[PW6B95-D3(BJ)//ωB97X-D3(BJ)] IrCl3 + HCOOH → Ir(HCOO)Cl2 + HCl (gas-phase protonolysis) (remark: the same calculation in ωB97M-V missed its lab check on transition metals' reaction enthalpies; strong spin-orbit coupling is left out): reaction enthalpy ΔH_r (298 K) = -20.9 kJ/mol
[r2SCAN+rVV10] bare Rh(111), band of the antisymmetric Rh-C stretch of C bonded to O and three Rh (mixed with the skeletal bend at C bonded to O and three Rh; skeletal bend at Rh bonded to C and 9 Rh; 2 modes per cell) at the reacting site after the step CoCp(CO)2 → Co(C5H5)(CO)* + CO*, 1.0 nm² cell (remark: such values missed their lab check in r2SCAN+rVV10; the product may have lower forms): ω_harm (intensity-weighted mean) = 317 cm-1, vibrational wavenumber in the harmonic approximation with hydrogen exchanged for deuterium = 317 cm-1
[binary-encounter-Bethe (BEB) theory on G0W0 levels//ωB97X-D3(BJ)] gaseous Ir(iPr-amd)(CO)2, name: dicarbonyl(N,N'-diisopropylacetamidinato)iridium (remark: not checked against measurements): electron collisional ionisation rate coefficient in a Maxwellian plasma with kT_e = 2 eV = 1.6e-15 m³/s, electron collisional ionisation rate coefficient in a Maxwellian plasma with kT_e = 3 eV = 1e-14 m³/s, electron collisional ionisation rate coefficient in a Maxwellian plasma with kT_e = 5 eV = 5.8e-14 m³/s, electron collisional ionisation rate coefficient in a Maxwellian plasma with kT_e = 10 eV = 2.8e-13 m³/s
[DFT-HSE06] interstitial H in amorphous In-Ga-Zn oxide (In:Ga:Zn = 10:1:1), 177-atom sample no. 1, Fermi level at the conduction band minimum, against ½H2 (remark: a learned potential made the glass; the activation energy is too high, to judge by measurements): ΔE_f(min) + ΔE_m(long-range) for charge state +1 = -0.19 eV
[HSE06-D3(BJ)//r2SCAN+rVV10] surface-fluorinated wurtzite ZnO(10-10), θ(F) = 11.9 nm⁻², ligand transfer F* + MoO2Cl2 → Cl* + MoO2FCl, which hands Cl to a top Zn atom (originally bonded to 4 F and 1 O), 1.34 nm² surface cell (remark: not checked against measurements; includes a rearrangement after desorption; other bonds change too; the surface is metastable, as it has a lower form): E_des of the gaseous product = -0.01 eV
[rev-vdW-DF2] Rh_Ru in Ru(0001) (site depth 2.1 Å): vertical offset of Rh above the highest atoms of the clean substrate = -2.07 Å, deviation of the rhodium atom from the regular lattice position = 0.01 Å, d_min(Rh–Ru) = 2.61 Å, partial charge on Rh from Bader analysis = -0.15 e, largest host-lattice atomic displacement u_max = 0.02 Å
[DD-r2SCAN] alpha-quartz O2Si (P3221), pair made of interstitial O and Si-site Zr (O_i–Zr_Si), spin magnetic moments of 0 and 1 μB in charge states 0 and -1, respectively (remark: a lower electronic state was found; such values missed their lab check): vertical optical transition energy for electron ionization at q = -1 = 8.68 eV, E_em for hole capture at q = -1 (vertical, if radiative) = 1.90 eV
[B3LYP-D4/C-PCM] second transition state in the aqueous cleavage of the Ga-O bond of Ga(OH)2(H2O)-OSn(OH)3 (a cluster model of an oxide of In, Ga, Zn or Sn, such as IGZO or ITO) by HF with H3O⁺, 3 further explicit waters, etchant at 1 mol/L, its parts already together, a path on which the metal first binds the new group; at this point: Ga-O breaks and H transfer: Ga–O_LG distance (LG: leaving group) = 2.866 Å, magnitude of the imaginary wavenumber = 84 cm-1
[DFT-r2SCAN] AlN, pair made of a H interstitial defect and N-site C (H_i–C_N), charge +1, Cs symmetry, atom: the defect's C, with 1 H and 4 Al as neighbours: ω_E (stiffest axis, all other atoms clamped) = 998 cm-1, middle principal Einstein frequency of the atom with the rest of the lattice held fixed = 491 cm-1, ν̃_E (softest axis, all other atoms fixed) = 480 cm-1
[PW6B95-D3(BJ)//ωB97X-D3(BJ)] gas-phase oxidative addition RhCp(CO) + HBr → RhHCpBr(CO) (remark: the same calculation in ωB97M-V missed its lab check on transition metals' reaction enthalpies): reaction enthalpy ΔH_r (298 K) = -177.2 kJ/mol
[optB86b-vdW on r2SCAN geometries] MoP (P-6m2), dissolved Fe, rich limits set by the pure elements or spontaneous vacancies, ignoring other compounds (remark: the same calculation in r2SCAN missed its lab check): equilibrium activation energy for diffusion by the Mo vacancy mechanism, relative to its most stable site (Mo-rich limit) = 5.95 eV, equilibrium activation energy for diffusion by the Mo vacancy mechanism, relative to its most stable site (P-rich limit) = 4.58 eV
[optB86b-vdW on r2SCAN geometries] Ta (Im-3m), dissolved Y (remark: the same calculation in r2SCAN missed its lab check on differences between solutes; may not be converged with the cell's size; this route is in doubt): activation energy for vacancy-mediated diffusion at equilibrium, referenced to the most stable site = 3.15 eV
[RPBE on rescaled r2SCAN geometries] NiSi (Pnma), Ga-O pair (Ga on Si's site and O off-centre on a vacant Ni site), MnP prototype, 96 atoms in the defect-free supercell (remark: not checked against measurements; may include binding to the vacancy beside O; only an order of magnitude, with no vibrational entropy): log₁₀ K_eq for the pairing reaction X + Y ⇌ XY at 100 °C (dilute limit, concentrations normalized per host atom) = 3.3, log₁₀ K_eq for the pairing reaction X + Y ⇌ XY at 400 °C (dilute limit, concentrations normalized per host atom) = 2.2
[DD-PBE0 on HSE06 geometries] sapphire (Al2O3), Al-site Ir (Ir_Al), charge -2, spin 1, about C3 symmetry, nucleus: Ir with 6 O at 2.13 to 2.32 Å, part of the defect and with the most spin (remark: transition-metal guests' couplings missed their lab check; this charge is never the stable one; the orbital term is left out, and may be large; the isotropic part lacks core polarization): anisotropic ¹⁹³Ir hyperfine constant b (A∥ = a + 2b) = -2.51 MHz
[optB88-vdW//rev-vdW-DF2] the reaction CO* → C* + O* on Si-terminated NiSi2(111) precovered with 7.8 CO per nm², 1.15 nm² cell (remark: the same calculation in rev-vdW-DF2 missed its lab check on clean surfaces' barriers; the surface itself rearranges; an adsorbed state may be short-lived; the layer has a lower arrangement that the search missed; the layer is metastable): E_a from the adsorbed reactant = 1.44 eV
[DFT-r2SCAN] C at the grain boundary of a Σ3 (112)[1-10] symmetric tilt bicrystal of fcc Ir, interstitial site, solute coverage 5.52 atoms/nm² (remark: the solute changed the boundary's structure): nearest-neighbour C–Ir spacing (minimum) = 1.97 Å, C solute Bader net charge = -0.48 e, dilation normal to the GB plane relative to the clean GB = 0.31 Å
[HISS + transition-state theory with a kT/h prefactor] germanium dangling bond back-bonded to three germanium atoms near the interface of GeO2 with Ge(001), 1.5 Å into the Ge from interface 2, total charge -1, reaction: Ge-H + H in a bond of the channel → bare Ge + H2 (remark: one path at one site in one model; the bonds that change differ from those named; may include a change elsewhere in the stack; not checked against measurements): log10 of the zero-point-energy-corrected forward reaction frequency in Hz (s⁻¹) at 125 °C = -7.0, log10 of the zero-point-energy-corrected forward reaction frequency in Hz (s⁻¹) at 400 °C = 1.4
[PBEsol on HSE06 geometries] cubic Y2O3 (Ia-3), Ge on Y's site next to N on O's site, charge +3, spin 1/2, on the Y site with 6 O at a mean 2.28 Å, about C1 symmetry, nucleus: Y with 6 O at 2.20 to 2.42 Å, 3.27 Å from the atom with the most spin: Voronoi atomic spin population ρ = 0.007 electrons
[DFT-HSE06] beta-Ga2O3, Ga-site Mn (Mn_Ga), charge -1, spin 5/2, on the Ga site with 6 O at a mean 2.00 Å, about Cs symmetry, nucleus: O with 3 Ga at 1.84 to 2.03 Å and 1 Mn at 2.25 Å, 2.25 Å from the atom with the most spin, mean of 3 alike: PAW-sphere p spin population of the atom = 0.018 electrons
[HISS] anatase TiO2 (I41/amd), vacancy of Ti, net spin 0 μB at charge -2 and 1 μB at charge -3, in a metastable form at charge -2 (remark: one charge is never the lowest (negative U); a lower electronic state was found; one vibration describes it poorly; the carrier changes its orbital on the way; the host also self-traps holes; such barriers missed their lab check, and real ones can be far lower): classical hole capture barrier at charge -3 from the configuration coordinate diagram = 0.73 eV
[HSE06 at r2SCAN's lattice] HfO2 (Pca21), Ta on Hf's site next to interstitial H, charge -3, C1 symmetry: length of the defect's H-Ta bond = 1.792 Å
[r2SCAN on r2SCAN+rVV10 geometries] bare Cu(100) surface, Cl atom (bonded to 4 Cu of the surface) of reacted HCl (split into Cl (on Cu) and H (on Cu)), adsorbed at a surface density of 0.99 × 10¹⁴ per cm² (remark: other products may be lower): Bader atomic charge q(Cl) in the electronic ground state = -0.57 e, Bader charge on core-ionised Cl, counting the hole's positive charge = -0.06 e, core-hole-induced increase in the adsorbate's Bader electron count (overestimates CT) = 0.48
[DFT-r2SCAN] tetragonal rutile O2Sn, O-site N (N_O) (remark: this charge state isn't settled): local magnetic moment on the N atom in charge state 0, within its PAW sphere = 0.61 μ_B
[RPBE//rev-vdW-DF2] reaction Si3H8* → SiH3SiH2SiH2* + H* on Ru/Si-terminated CsCl-type RuSi(110) with 2.1 trimethylenemethane (tmm) per nm² preadsorbed, 0.97 nm² cell, tmm: trimethylenemethane: transition-state level on the energy profile, with the gas-phase reactant as zero = -0.27 eV, E_TS(covered) − E_TS(clean), both relative to the gas phase = 1.31 eV
[PBEsol ΔSCF on HSE06 geometries] a-Al2O3/a-SiO2 stack, Si atom (bonded to 3 O at 1.61 to 1.64 Å and 1 Si at 2.44 Å; 1.4 Å from the defect's centre; 4.3 Å into the amorphous SiO2 from the interface) at an O vacancy (charge 0; 4.8 Å into the amorphous SiO2 from the interface) in a stack (remark: atoms' shifts narrowly missed their lab check; one small model of the interface; the frozen core made Si's shifts 12% too large in test molecules): Si 2p XPS peak shift toward higher binding energy from the average position inside the amorphous SiO2 before the defect is introduced = -0.66 eV, initial-state component of the Si 2p binding-energy shift, referenced to the average peak position inside the pristine a-SiO2 = -0.14 eV, ΔBE(Si 2p), final-state component, w.r.t. avg. BE inside defect-free a-SiO2 = -0.52 eV
[PBEsol on HSE06 geometries] GaN, pair made of a Be interstitial defect and Ga-site Fe (Be_i–Fe_Ga), charge +2, spin 5/2, about Cs symmetry, nucleus: N with 3 Ga at 1.94 to 1.96 Å and 1 Fe at 1.96 Å, 1.96 Å from the atom with the most spin: isotropic ¹⁴N hfcc = 4.62 MHz, axial part b of the ¹⁴N hyperfine interaction (A∥ = a_iso + 2b) = 0.89 MHz, ¹⁴N quadrupole coupling constant e²qQ/h = -0.58 MHz, Voronoi atomic spin population ρ = 0.218 electrons
[rev-vdW-DF2] Co(iPr-amd)2 adsorbed on Co/Si-terminated CoSi(100) precovered with 0.6 iPr-amd per nm², 1.56 nm² cell, iPr-amd: N,N'-diisopropylacetamidinate (remark: an adsorbed state may be short-lived): closest Co(ads)–Si(surf) contact = 2.27 Å, minimum Co(ads)-Co(surf) bond distance = 2.64 Å, closest N(ads)–Co(surf) contact = 1.99 Å, maximum C-C bond length within the adsorbate = 1.54 Å, longest intra-adsorbate Co-N bond length = 2.06 Å, longest intra-adsorbate C-N bond length = 1.51 Å
[DFT-r2SCAN] initially bare Mo(100), then modified (added F: 7.6 per nm²), recoil ejection of F from the surface, kick along the outward normal to the F atom, which has 2 F-Mo bonds to the surface and lies 0.01 Å below the highest atom, 0.79 nm² cell at 0 K: ⟨d(F-Mo)⟩ to the surface before the kick = 2.12 Å, net Bader charge of the kicked fluorine atom prior to recoil = -0.67 e, mean Bader charge on the bonded Mo neighbors before the kick = 0.43 e
[rev-vdW-DF2] NbI5* on NbSi2(10-12) (Si-terminated) with 5.2 I per nm² pre-adsorbed, surface cell area 1.53 nm² (remark: it may split as it lands): net atoms-in-molecules (AIM) charge of the adsorbate = -0.28 e, ΔΦ (after minus before adsorption) = 0.26 eV, highest adsorbate normal-mode frequency (harmonic approximation) = 246 cm-1
[r2SCAN+rVV10 on r2SCAN geometries] W_i in a-C:H with 36 at.% H, q = 0 e, averaged over the simulation cells (remark: not checked against measurements; the glass is a bond-switching model; an electronic state is unsure; a lower path may be missing; the glass settles at the lowest site, which raises the barrier): energy barrier to migrate 10 Å from the most stable site = 4.63 eV
[LAK on r2SCAN geometries] amorphous Ga-Zn oxide (Ga:Zn = 1:2), O atom (bonded to 1 Ga and 2 Zn; 2.68 Å from the defect) at an O vacancy (charge +2; the missing O was bonded to 4 Zn; nearest metals Zn at 2.4 Å, Zn at 2.5 Å, Zn at 2.7 Å, Zn at 2.8 Å and Zn at 3.2 Å) (remark: such values missed their lab check; a learned potential made the glass): ¹⁷O quadrupole coupling C_Q (eQV_zz/h) = 3.25 MHz
[r2SCAN+rVV10] rock salt ZnO with S on 2.08% of the anion sites, relaxed lattice, Zn48O47S simulation cell (remark: this method missed its lab check): relative energy with respect to the wurtzite phase = 173.3 meV per formula unit